Simulation summary

Task: estimate the RPBE result for ordered Hf0.5Zr0.5NbO4 (space group I-42m, tetragonal).
Answer: mixing energy relative to HfNbO4 and ZrNbO4 in the P-4m2 structure 0.018 meV per atom